DFT results

Within PBEsol on HSE06 geometries, zirconium-site tantalum paired with an oxygen vacancy in monoclinic zirconia (P21/c) (charge 0, spin 1/2, on the O site with 4 Zr at a mean 2.21 Å, about C1 symmetry, nucleus: Ta with 6 O at 2.03 to 2.22 Å, part of the defect and with the most spin) (remark: transition-metal guests' couplings missed their lab check; much of the isotropic part may be the PAW potential's error; the PAW potential made test molecules' isotropic parts too large; the orbital term is left out, and may be large; the isotropic part lacks core polarization) is found to have an isotropic ¹⁸¹Ta hyperfine coupling a of -134 MHz.
Within PBEsol on HSE06 geometries, hafnium-site magnesium paired with hafnium-site tantalum in orthorhombic hafnium oxide (Pca21) (charge 0, spin 1/2, about C1 symmetry, nucleus: Ta with 7 O at 1.86 to 2.22 Å, part of the defect, 3.49 Å from the atom with the most spin) (remark: transition-metal guests' couplings missed their lab check; this charge is never the stable one; the PAW potential made test molecules' isotropic parts too large; the electron may be partly the host's own; the isotropic part lacks core polarization) is found to have an isotropic ¹⁸¹Ta hyperfine coupling a of -1.41 MHz.
Within DD-PBE0 on HSE06 geometries, aluminum-site tantalum in corundum (alumina) (charge 0, spin 1, about C3 symmetry, nucleus: Ta with 6 O at 2.04 to 2.12 Å, part of the defect and with the most spin) (remark: transition-metal guests' couplings missed their lab check; much of the isotropic part may be the PAW potential's error; the PAW potential made test molecules' isotropic parts too large; the orbital term is left out, and may be large; the isotropic part lacks core polarization) is found to have an isotropic ¹⁸¹Ta hyperfine coupling a of -618 MHz.